- zinc-blende gallium antimonide (F-43m), +1.5% isotropic strain within the (110) plane: r²SCAN+SOC strain energy 4.640 meV/atom, half-trace of the in-plane stress tensor (compression negative) 1.648 GPa
- CdZnSe2 (R3m), +3% isotropic strain within the (0001) plane: RPBE strain energy 11.99 meV/atom, half-trace of the in-plane stress tensor (compression negative) 2.234 GPa
- Si3Ge2Sn (P3m1), +2.25% uniaxial strain along [1-100]: PET-MAD-S 1.6 (machine-learned potential) strain energy 3.624 meV/atom, uniaxial normal stress (compression negative) 2.282 GPa
- wurtzite cadmium telluride, +1% isotropic strain within the (0001) plane: DFT-LDA strain energy 1.483 meV/atom, half-trace of the in-plane stress tensor (compression negative) 0.806 GPa
- Hf3TiO8 (Immm), uniaxial strain ε = -3% along [100]: PET-OMat-S (machine-learned potential) strain energy 13.28 meV/atom, uniaxial normal stress (compression negative) -11.75 GPa
- LuF3 (P-3m1), -3.6% uniaxial strain along [0001], other dimensions held: PBE+D3 strain energy 20.06 meV/atom, uniaxial normal stress (compression negative) -13.41 GPa
- CsPbBr2I (P4/mmm), uniaxial strain ε = +0.8% along [110]: PET-MAD-S 1.6 (machine-learned potential) strain energy 0.157 meV/atom, uniaxial normal stress (compression negative) 0.146 GPa
- ScGaO3 (C2/m), -1.2% isotropic strain within the (010) plane: PET-OMat-S (machine-learned potential) strain energy 3.046 meV/atom, half-trace of the in-plane stress tensor (compression negative) -3.366 GPa
- Zn2InAlO5 (P63/mmc), +2% isotropic strain within the (0001) plane: GGA-PBEsol strain energy 7.351 meV/atom, half-trace of the in-plane stress tensor (compression negative) 5.023 GPa
- lithium tantalate (Cmcm), -3% isotropic strain within the (100) plane: GGA-PBEsol strain energy 17.33 meV/atom, half-trace of the in-plane stress tensor (compression negative) -6.809 GPa
- Pb7SSe3Te3 (Cm), +4.5% shear strain between [100] and [010]: r²SCAN (remark: doubtful: the cells may differ in a second way, such as a distortion that only some of them made, so their differences needn't come from the stated change) strain energy -0.299 meV/atom, τ 0.487 GPa
- AuIn2 (R3m), -1.5% uniaxial strain along [0001]: PET-OMAD-S (machine-learned potential) strain energy 0.809 meV/atom, uniaxial normal stress (compression negative) -0.662 GPa
- SnGe4S3Te2 (R3m), -4.5% uniaxial strain along [1-100]: rev-vdW-DF2 strain energy 10.13 meV/atom, uniaxial normal stress (compression negative) -2.921 GPa
- SiGe9 (Imm2), -1.5% (100) biaxial strain, out-of-plane dimension fixed: Tersoff (force field) strain energy 6.397 meV/atom, half-trace of the in-plane stress tensor (compression negative) -3.166 GPa
- K2CuSb (Cmcm), -2% isotropic strain within the (001) plane: PET-OMAD-S (machine-learned potential) strain energy 2.735 meV/atom, half-trace of the in-plane stress tensor (compression negative) -0.696 GPa
- GeSiC2 (P3m1), +3.6% isotropic strain within the (11-20) plane: GGA-PBE strain energy 41.97 meV/atom, half-trace of the in-plane stress tensor (compression negative) 15.29 GPa
- SrAl2HfO6 (Imm2), uniaxial strain ε = -1.5% along [100]: SevenNet-0+D3(BJ) (machine-learned potential) strain energy 1.859 meV/atom, uniaxial normal stress (compression negative) -3.884 GPa
- HgZnS2 (Cm), +0.75% isotropic strain within the (010) plane: GGA-PBEsol strain energy 0.732 meV/atom, half-trace of the in-plane stress tensor (compression negative) 0.776 GPa
- silica (Pna21), -3% isotropic strain within the (001) plane: Vashishta (force field) strain energy 5.111 meV/atom, half-trace of the in-plane stress tensor (compression negative) -1.987 GPa
- carbon, two-dimensional structure, uniaxial strain of -1.5% parallel to the shortest primitive vector: GGA-PBE strain energy 7.346 meV/atom, uniaxial stress (tension positive) -5.364 N/m
- hexagonal diamond Si (P63/mmc), +2.4% uniaxial strain along [0001]: modified Tersoff (force field) strain energy 6.699 meV/atom, uniaxial normal stress (compression negative) 4.437 GPa
- TiAsCl (P3m1), +1% isotropic strain within the (0001) plane: PET-OMAD-S+D3(BJ) (machine-learned potential) strain energy 0.645 meV/atom, half-trace of the in-plane stress tensor (compression negative) 0.603 GPa
- Y3In3AlGaN8 (Cm), uniaxial strain ε = -1.2% along [001]: PET-OMAD-S (machine-learned potential) strain energy 1.051 meV/atom, uniaxial normal stress (compression negative) -2.247 GPa
- HfWN2 (P-6m2), +2% (10-10) biaxial strain, out-of-plane dimension fixed: SevenNet-l3i5 (machine-learned potential) strain energy 23.85 meV/atom, half-trace of the in-plane stress tensor (compression negative) 16.50 GPa
- AlCu (R-3m), +2.4% isotropic strain within the (10-10) plane: EAM (force field) strain energy 9.090 meV/atom, half-trace of the in-plane stress tensor (compression negative) 4.504 GPa
- HfGe2SiO8 (Pm), +1.6% (001) biaxial strain, out-of-plane dimension fixed: r²SCANh (remark: doubtful: it includes the strain energy of another functional's geometry) strain energy 17.33 meV/atom
- diopside (calcium magnesium metasilicate) (C2/c), +2% (001) biaxial strain, out-of-plane dimension fixed: rigid-ion Morse (force field) strain energy 6.392 meV/atom, half-trace of the in-plane stress tensor (compression negative) 4.227 GPa
- BaPbSn2O6 (P4/mmm), uniaxial strain ε = +1.6% along [110]: GGA-PBEsol strain energy 2.365 meV/atom, uniaxial normal stress (compression negative) 3.561 GPa
- monoclinic rubidium tantalate, uniaxial strain ε = +3.6% along [010]: PET-OMAD-S (machine-learned potential) strain energy 7.950 meV/atom, uniaxial normal stress (compression negative) 4.379 GPa
- ZnIn2S4 (P63mc), -1% uniaxial strain along [1-100]: optB88-vdW strain energy 0.472 meV/atom, uniaxial normal stress (compression negative) -0.648 GPa
- CoNiCuAl3 (Pm), -2.25% (010) biaxial strain, out-of-plane dimension fixed: MACE-MPA-0 (machine-learned potential) strain energy 14.51 meV/atom, half-trace of the in-plane stress tensor (compression negative) -9.019 GPa
- Cs2SnI6 (Fm-3m), -1% uniaxial strain along [001]: PET-OMAD-S (machine-learned potential) strain energy 0.152 meV/atom, uniaxial normal stress (compression negative) -0.112 GPa